ScInAlN3 (Imm2), -1% uniaxial strain along [001] | SevenNet-l3i5 (machine-learned potential) | energy relative to the unstrained structure: 0.996 meV atom⁻¹ | uniaxial stress (+ tensile, − compressive): -2.892 GPa
Sc2In3BN6 (Cm) | DFT-PBE | mean distance d_avg of the 6 nearest atoms from the B site: 2.157 Å
SnPtS2Se2 (P2/m) | optB88-vdW | volume per atom: 23.3 Å3/atom
Ge5SSeTe3 (Cm), +2% uniaxial strain along [010] | DFT-PBE | directionally averaged hole effective mass (harmonic mean): 0.200 m₀ | energy relative to the unstrained structure: 2.028 meV atom⁻¹ | uniaxial stress (+ tensile, − compressive): 1.335 GPa